Calculated properties

InMe3 adsorbed on TiN(111), with a full layer of F in the places of the next N, molecular adsorption, coverage 1.08 nm⁻² by r2SCAN+rVV10 (remark: an idealized termination) => deformation energy of the surface 0.02 eV, adsorbate deformation energy 0.01 eV, interaction energy between the deformed adsorbate and the deformed surface -0.56 eV, ΔEc,nl on adsorption (nonlocal dispersion term) -0.37 eV
F₂ adsorbed on the hydroxylated monoclinic HfO₂ (001) surface (7.6 bridging OH/nm²), molecular adsorption, coverage 0.95 nm⁻² by rev-vdW-DF2//r2SCAN+rVV10 (remark: not checked against measurements; at best metastable, as a reacted form is lower in r2SCAN+rVV10) => adsorption energy, negative when adsorption is favourable -0.24 eV
Si₀.₅Ge₀.₅(100) with each dimer bearing OH at its Si end and H at its Ge end, on alternating sides from dimer to dimer along the row, band of the bend of GeH bonded to three Si (2 modes per cell) at the reacting site before the step O-H* + HfCl4 → O-HfCl3* + HCl, computational cell 1.2 nm² in area by r2SCAN+rVV10 (remark: not checked against measurements; one random arrangement of the alloy) => surface-normal component of the infrared intensity per cell 0.8 km/mol
alpha-quartz SiO2 [P3221], B on Si's site next to S on O's site, charge +2, spin 1/2, about C1 symmetry, nucleus: O with 1 S at 1.58 Å and 1 Si at 1.74 Å, 1.58 Å from the atom with the most spin by PBEsol on HSE06 geometries => ¹⁷O hyperfine coupling (Axx + Ayy + Azz)/3 -11.1 MHz, A_dip(¹⁷O) (A∥ = A_iso + 2A_dip) -33.2 MHz, e²qQ/h for ¹⁷O -9.04 MHz, spin-up minus spin-down electron count in the atom's Voronoi cell 0.191 electrons
zinc-blende aluminium antimonide, interstitial Zn atom (Znᵢ), charge state q = 0 by r2SCAN + T-matrix and Boltzmann transport (remark: this method missed its lab check) => concentration of defects at which the phonon thermal conductivity at 300 K falls by 10% 4.1e+18 cm^-3, concentration of defects at which the phonon thermal conductivity at 300 K falls by 50% 5.8e+19 cm^-3
amorphous Ga-Zn-O with Ga:Zn = 5:1, Ga atom (bonded to 5 O; 3.47 Å from the defect) at an O vacancy with one H 2.9 Å away (charge -1; as H on metal; the missing O was bonded to 3 Ga; the metals nearest to the vacant site are Ga at 1.5 Å, Ga at 1.6 Å, Ga at 2.1 Å, Ga at 3.1 Å and Ga at 3.5 Å) by HSE06 on r2SCAN geometries (remark: such values missed their lab check; a learned potential made the glass; metals trap two of the electrons) => ⁷¹Ga quadrupole coupling constant (C_Q) 22.0 MHz
Mg₃CdTe₄ [P4̄3m, #215], Mg-site P (P_Mg), ordered phase of the alloy by HSE06 (remark: a charge may not be stable) => lowest value of q among the stable charge states -2 e
4H-carborundum [P6₃mc, #186], interstitial Mo atom (Moᵢ), 4H polytype, charge +1, spin 1/2, about C3v symmetry, nucleus: Si with 4 C at 1.78 to 2.06 Å and 1 Mo at 2.19 Å, 2.19 Å from the atom with the most spin, mean of 3 alike by DD-PBE0 on HSE06 geometries (remark: the isotropic part lacks core polarization) => isotropic HFCC of ²⁹Si 12.9 MHz, anisotropic ²⁹Si hyperfine constant b (A∥ = a + 2b) -1.45 MHz
zinc and hafnium co-doped Al₀.₇₅Sc₀.₂₅N, hexagonal BN-like polymorph with planarity enforced, 8.33% and 8.33% of cation sites respectively, fully relaxed, single Al₂₈Sc₁₂Hf₄Zn₄N₄₈ SQS by PBEsol (remark: not checked against measurements) => unit-cell parameter a 3.448 Å, cell parameter c 4.330 Å
SrF₂(111) facet, reaction Sr* + 2 F* + 2 C2H6(g) → Sr vacancy + Sr(C2H5)2(g) + 2 HF(g) at a top Sr atom (originally bonded to 7 F), periodic surface cell, 1.29 nm² in area by RPBE//r2SCAN+rVV10 (remark: r2SCAN+rVV10 missed its lab check on which materials etch) => energy change of the overall reaction per etched atom 10.81 eV
zinc-blende GaSb [F-43m], vacancy of Ga, in its lowest form at each charge by HSE06 (remark: the spin is unsure; not checked against measurements) => (-/2-) double acceptor level above the valence band 0.25 eV, pressure dependence of the (-1/-2) level above EV, d(ET − EV)/dP 4 meV/GPa, ∂(E_CBM − ε(-1/-2))/∂P 149 meV/GPa
unmodified rhenium (0001), ordered monolayer of the carboxylic acid C13H26O2 (R-COOH → RCOO* + ½ H2, R = dodecyl), molecules packed at 3.81 per nm², 1 to a cell by optB88-vdW on rev-vdW-DF2 geometries (remark: not checked against measurements; noisy by about 0.05 eV) => substrate work function before coating 5.26 eV
VN (vanadium(III) nitride) [P6̄m2, #187], Ta solute, rich limits from the elemental reference phases or the onset of spontaneous vacancy formation, neglecting secondary compound phases by optB86b-vdW on r2SCAN geometries (remark: the same calculation in r2SCAN missed its lab check) => equilibrium Ea for V-vacancy-assisted diffusion from the ground-state site, V-rich 7.25 eV, activation energy for V-vacancy-mediated diffusion at equilibrium under N-rich conditions, referenced to the most stable site 4.51 eV
wurtzite gallium mononitride, Ge–Mn complex (Ge_Ga–Mn_Ga), M_tot = 3 μ_B at q = +2, M_tot = 4 μ_B at q = +1 by r2SCAN (remark: the pair isn't bound at some charges; this method missed its lab check) => (2+/+) double donor level above the valence band 0.38 eV, (2+/+) double donor level below the conduction band 1.99 eV
vapor-phase conversion of WBr₅ and SiH₂Cl₂ into WHBr₄ and SiHBrCl₂ by exchange of ligands by CCSD(T)//ωB97X-D3(BJ) (remark: not checked against measurements; strong spin-orbit coupling is left out) => ΔHr(T = 298 K) -6.6 kJ mol⁻¹
gaseous B(NMe2)2, name: bis(dimethylamido)boron by binary-encounter-Bethe (BEB) theory on G0W0 levels//ωB97X-D3(BJ) (remark: not checked against measurements) => energy of the electron-impact ionisation cross-section maximum 72 eV